Simulation summary

Calculations on Mg2Zn3Se5 [R3m] with PBEsol yield a computed E$_{g}$ (direct) of 1.478 eV.
With PET-OMAD-S (machine-learned potential), we obtain for W2B [I4/mcm] (+4.5% uniaxial strain along [100], other dimensions held) a lowest Γ-point phonon frequency excluding acoustic modes (imaginary reported as negative) of 26.63 cm^-1.
Calculations on monoclinic CdBiP [C2] with PBEsol yield a Debye temperature from elastic wave velocities of 155.1 K.
Calculations on rhombohedral Sr$_{2}$AuAs [R3m] with vdW-DF3-opt1 (remark: without LO-TO splitting) yield a maximum zone-center phonon frequency (no LO-TO splitting) of 157 cm^-1.
With PET-OMat-S (machine-learned potential), we obtain for tetragonal Ba$_{3}$Ti$_{2}$S$_{6}$ [I4/mmm] an atomic volume of 26.3 Å3/atom.
Calculations on orthorhombic Ga$_{4}$P$_{2}$AsSb [Pmm2] with HISS (remark: doubtful) yield a hole effective mass m$_{h}$* harmonically averaged over directions of 0.202 m_e.
With PBEsol, we obtain for orthorhombic TiNi$_{5}$ [Cmmm] an electronic density of states near the Fermi level (within about 0.2 eV) of 1.050 states/eV per atom, a VRH shear modulus G of 94.64 GPa, an aggregate Young's modulus Y (VRH) of 248.3 GPa, a ν$_{H}$ of 0.312, a polycrystalline longitudinal sound velocity of 6.341 km/s and a polycrystalline shear wave velocity of 3.315 km/s.
With HSE06, we obtain for MgCd2HgTe4 [P-42m] (at 3 GPa) a length of lattice vector a of 6.388 angstrom, a unit-cell parameter c of 6.412 angstrom, a theoretical density of 6.094 g/cm3, an average nearest-neighbor distance of 2.752 angstrom, a min. Mg–1NN distance of 2.733 angstrom and a longest Mg bond length in the first coordination shell of 2.733 angstrom.
Calculations on monoclinic IrSiS [P2$_{1}$/c] with PBEsol yield a polycrystalline shear wave velocity of 3.349 km/s and a Debye temperature from elastic wave velocities of 443.4 K.
With PBEsol, we obtain for tetragonal FeRh$_{2}$In [P4/mmm] an electronic density of states near the Fermi level (within about 0.2 eV) of 0.840 states/eV per atom, an avg. Fermi velocity v$_{F}$ of 2.269 10⁵ m/s, a spin polarization near the Fermi level of -70.34 %, a VRH shear modulus G of 43.53 GPa, an aggregate Young's modulus Y (VRH) of 121.6 GPa and a c$_{11}$ of 214.9 GPa.
With r2SCAN, we obtain for PdPt2Cu [P4/mmm] a Γ-point frequency of the computational cell's topmost phonon branch of 241.3 cm^-1.
Calculations on trigonal TlSbTeO$_{6}$ [P312] (-1% equibiaxial strain in (0001)) with LMBJ yield a computed bandgap energy of 3.00 eV.